Formula, System, Theory, Remark, Result
otherwise H-covered Si(001)-2×1, "reaction SiH2CH3* + H* → SiH2* + CH4(g) (elimination from an adsorbed fragment; the group's CH3 leaves with the other site's H) at neighbouring atoms of two dimers in one row (Ge-SiH2CH3 and Ge-H), 2.36 nm² cell", RPBE//r2SCAN+rVV10, not checked against measurements; the path's product lies well above the lowest, reverse barrier from the adsorbed products 0.79 eV
low-cristobalite SiO2(101) surface with 4.9 F per 100 Å², "etch step (*O)2SiF2 + ClF3(g) → (*O)SiF3 + *OClF2 (ClF3 breaking the Si-O back bond; once the site has reacted with 1 HF), cell area 1.63 nm²", RPBE//r2SCAN+rVV10, r2SCAN+rVV10 missed its lab check on barriers; a lower path may exist; other bonds change too, reverse barrier 0.85 eV
clean w-ZnO(10-10), "ligand transfer O* + CCl4 → O-CCl3* + Cl*, which hands Cl to a top Zn atom (originally bonded to 3 O), 1.34 nm² supercell", RPBE//r2SCAN+rVV10, not checked against measurements; other bonds change too, reverse barrier 3.07 eV
OH-covered amorphous Al2O3 (7.2 nm⁻²), "etch step *Al + *OH + HCl(g) + H2O(g) → *Al-Cl + H2O(g) + H2O(g) (HCl turning OH into H2O, with H2O as the proton's relay), 1.11 nm² supercell", ωB97M-V//r2SCAN+rVV10, "not checked against measurements; a barrierless path may exist; a higher saddle may lie on the way; one patch of a glass that a learned potential made; other bonds change too; the saddle covers only a later part of the step; the saddle covers only part of the step; the saddle may be that of another motion; the surface is metastable, as it has a lower form", reverse barrier from the adsorbed products 0.45 eV
"Si DB (Si_3 back-bonded) near SiO2/Si0.75Ge0.25(001), with Si0.75Ge0.25 strained to Si", "0.8 Å into the Si0.75Ge0.25 from interface 2, total charge 0, reaction: Si• + NH3 → Si-NH2 + H", HSE06 hybrid DFT, "one path at one site in one model; the bonds that change differ from those named; the released atom ends up bonded, not free; the products have a lower arrangement; not checked against measurements", reverse barrier 0.75 eV; energy of the final state relative to the initial state 1.06 eV
chlorine-covered silicon (001)-2×1 surface containing rebonded SB steps, "reaction Si2H6(g) + Cl* → SiH3* + SiH3Cl(g) (exchange with a surface group; the two bonds swap partners) at a surface Si atom that is rebonded to a step, 4.73 nm² supercell", rev-vdW-DF2//r2SCAN+rVV10, not checked against measurements; other bonds change too; the product isn't quite the equation's, reverse barrier from the adsorbed products 0.54 eV
Ru(0001) clean surface, "reaction Ru(dmbd)(CO)3 → C9H9O3Ru* + H* (dissociative adsorption; dmbd = 2,3-dimethylbutadiene), 1.01 nm² supercell", RPBE//r2SCAN+rVV10, r2SCAN+rVV10 missed its lab check on barriers; a further reaction gives a lower product; a lower path may exist; other bonds change too, reverse barrier 1.59 eV
a regular O atom near the interface of amorphous HfO2 on amorphous InGa3Zn2O8, "2.0 Å into the amorphous HfO2 from interface 1, total charge +1, reaction: O-H → H on another O, sought towards the channel's middle", HSE06 hybrid DFT, one path at one site in one model; the products have a lower arrangement; not checked against measurements, reverse barrier 0.92 eV
"near-interface dangling-bond defect on a Si atom bonded to three C atoms, in SiO2 on the polar (0001)/(000-1) surfaces of 4H-SiC", "0.8 Å into the 4H-SiC from interface 1, the Si face, (0001), of 4H-SiC against SiO2, total charge 0, reaction: Si• + HCl → Si-Cl + H", r2SCAN+rVV10, "one path at one site in one model; the released atom ends up bonded, not free; not checked against measurements", reverse barrier 2.41 eV
"dangling bond on a Ga atom back-bonded to two As and one O, near the interface between Al2O3 and In0.5Ga0.5As(001) terminated by cations", "0.5 Å into the In0.5Ga0.5As from interface 2, the lower cation-terminated (001) face of In0.5Ga0.5As against Al2O3, total charge 0, reaction: among the atoms of Ga• + HF, a step that breaks In-As, In-F, Al-O and O-H and forms Ga-F, In-H and Al-F", RPBE, one path at one site in one model; a more direct path may be much lower; the products have a lower arrangement; not checked against measurements, reverse barrier 0.22 eV
"tetragonal SrTiO3(001) (clean, SrO-terminated)", "etch step *Sr + *OH + HF(g) → *Sr-F + H2O(g) (HF turning OH into H2O, with its F going to Sr; once the site has reacted with 1 HF), 1.21 nm² supercell", RPBE//r2SCAN+rVV10, not checked against measurements; a higher saddle may lie on the way; a lower path may exist; the saddle covers only a later part of the step; the saddle covers only part of the step, reverse barrier from the adsorbed products 0.25 eV
ordinary Hf–O bond in the vicinity of the interface of amorphous HfO2 on amorphous In2O3, "2.0 Å into the amorphous HfO2 from interface 1, total charge 0, reaction: Hf-O + H2 → Hf-H + H-O", HSE06 hybrid DFT, "one path at one site in one model; an end point may not be fully relaxed; more than one step, with one saddle converged; the path dips below its end; the products have a lower arrangement; not checked against measurements", reverse barrier 0.46 eV